Calculated properties

According to r²SCAN on r²SCAN+rVV10 geometries, a surface Co atom (bonded to 9 Co, and to F of the adsorbate; 0.1 Å above the adsorbate-free surface's top heavy atom; one of 4 alike) beside reacted XeF2 (split into Xe (with no bond to the surface) and 2 × F (on Co)) on bare Co(0001) (coverage 1.19 per nm²) (remark: other products may be lower) has a Bader charge on Co in the ground state of 0.20 e, a Q_Bader of Co (final state, incl. core-hole charge) of 0.06 e, a spin magnetic moment localised on the cobalt site in the ground state (GS) of 1.95 μ_B and a m_spin at the Co site (core hole present) of 0.60 μ_B.